Formula  System  Method  Remark  Increase in s-electron count within the atomic sphere relative to the same atom without the defect
amorphous InGaZnO4 (cooled at 270 K/ps)  Ga atom (with a share of the trapped electrons; neighbours O at 1.84, 1.84 and 1.86 Å; nearest metal In at 2.57 Å; 3.54 Å from the defect) at interstitial H (charge -1; as a hydroxyl; nearest metals Zn at 2.6 Å, Zn at 2.7 Å, Zn at 2.8 Å, In at 2.9 Å and In at 3.3 Å)  r2SCAN  a learned potential made the glass; metals trap two of the electrons, and in HSE06 such forms are almost never as stable as charge +1; includes a lasting rearrangement of the glass  0.07